Calculated properties

| formula | space group | system | method | distance from the Gd atom to its nearest neighbour, Te (charge 0) [Å] | displacement of the Gd atom from the lattice site (charge 0) [Å] |
|---|---|---|---|---|---|
| α-As₂Te₃ | #12 | Gd_As, 4i site, CN = 3 (Te), mean d = 2.67 Å | r2SCAN+rVV10 | 3.05 | 0.87 |